crystal	symmetry	case	theory	remark	p contribution to the site's PAW-sphere spin magnetisation [electrons]
baddeleyite-type hafnia	-	Nᵢ–Nb_Hf complex, charge -1, spin 1/2, about C1 symmetry, nucleus: N with 1 O at 1.43 Å, 1 Nb at 2.10 Å and 2 Hf at 2.12 to 2.18 Å, part of the defect, 2.1 Å from the atom with the most spin	HSE06	this charge is never the stable one	-0.002
wurtzite AlN	P63mc	Y on Al's site next to a vacancy of Al, charge -2, spin 1/2, about Cs symmetry, nucleus: N with 3 Al at 1.86 Å, with the most spin	HSE06	-	0.504